DFT results

| compound | symmetry | case | method | remark | result |
|---|---|---|---|---|---|
| Cu2Al3 | P-3m1 | As substituting for Al (6-fold site), 1 in 18 | r2SCAN meta-GGA | - | lattice constant a 4.124 Å; lattice constant c 5.009 Å; mean distance from the doped site to its 6 nearest neighbours 2.585 Å; change in volume per atom 1.524 % |
| tetragonal Ca2NiN2 | #139 | In on the Ni site (In_Ni), on 1 of 6 sublattice sites | r2SCAN meta-GGA | - | lattice constant a 3.551 Å; lattice constant c 12.34 Å; mean distance from the doped site to its 2 nearest neighbours 1.990 Å; change in volume per atom 1.777 % |
| orthorhombic ordered Zr0.75Ti0.25O2 | #65 | - | HSE06 hybrid DFT | - | lattice constant a 6.755 Å; lattice constant b 6.776 Å; lattice constant c 6.352 Å; density 5.135 g/cm³; mean distance to the nearest neighbour 2.019 Å; shortest distance between two atoms 1.972 Å |
| monoclinic LaZnHfAs3 | #11 | - | r2SCAN meta-GGA | - | lattice constant a 8.073 Å; lattice constant b 3.971 Å; lattice constant c 8.939 Å |
| monoclinic AlNbO4 | #12 | Au on the Nb site (Au_Nb), on 1 of 6 sublattice sites | HSE06 hybrid DFT | - | lattice constant a 12.11 Å; lattice constant b 3.778 Å; lattice constant c 6.417 Å; mean distance from the doped site to its 6 nearest neighbours 1.980 Å; change in volume per atom -0.012 % |
| monoclinic ordered In0.25Ga0.75Se | #8 | - | HSE06+D3 | - | lattice constant a 33.85 Å; lattice constant b 3.817 Å; lattice constant c 6.626 Å; density 5.059 g/cm³; mean distance to the nearest neighbour 2.477 Å; β of the conventional cell 101.1 ° |
| Ta4C2SiGe | P-6m2 | - | r2SCAN meta-GGA | - | lattice constant a 3.237 Å; lattice constant c 12.29 Å |
| trigonal Cr2TiW2N5 | #156 | C on the N site (C_N) (site 1 of 5), on 1 of 20 sublattice sites | DFT (PBEsol) | - | lattice constant a 2.798 Å; lattice constant c 13.49 Å; mean distance from the doped site to its 6 nearest neighbours 2.103 Å; change in volume per atom 0.180 % |
| rhombohedral Mg2Pd4AuBi | #166 | - | r2SCAN meta-GGA | - | lattice constant a 4.550 Å; lattice constant c 22.84 Å; density 10.71 g/cm³; mean distance to the nearest neighbour 2.736 Å; shortest distance between two atoms 2.686 Å |
| tetragonal NbSi7C8 | #115 | - | r2SCAN meta-GGA | - | lattice constant a 6.250 Å; lattice constant c 4.443 Å |
| Nb4ZnSnC2 | P-6m2 | Cu substituting for Zn, 1 in 4 | r2SCAN meta-GGA | - | lattice constant a 3.196 Å; lattice constant c 13.69 Å; mean distance from the doped site to its 12 nearest neighbours 3.013 Å; change in volume per atom -0.391 % |
| orthorhombic V4AuSiB2 | #38 | - | r2SCAN meta-GGA | - | lattice constant a 12.79 Å; lattice constant b 2.976 Å; lattice constant c 5.153 Å; density 7.630 g/cm³; mean distance to the nearest neighbour 2.220 Å; mean distance from Si to its 12 nearest neighbours 2.758 Å |
| tetragonal Y5Au2Sb | #140 | - | r2SCAN meta-GGA | - | lattice constant a 8.082 Å; lattice constant c 13.03 Å |
| cubic La2ZnGe | #225 | Ca on the La site (Ca_La), on 1 of 16 sublattice sites | DFT (PBEsol) | - | lattice constant a 7.362 Å; mean distance from the doped site to its 8 nearest neighbours 3.159 Å; change in volume per atom -0.354 % |
| hexagonal SrZn5 | #191 | In on the Zn site (In_Zn) (6-fold site), on 1 of 30 sublattice sites | r2SCAN meta-GGA | - | lattice constant a 5.504 Å; lattice constant c 4.234 Å; mean distance from the doped site to its 6 nearest neighbours 2.744 Å; change in volume per atom 1.738 % |
| EuFe2Si2 | I4/mmm | - | DFT (PBEsol) | doubtful | lattice constant a 3.925 Å; lattice constant c 9.766 Å |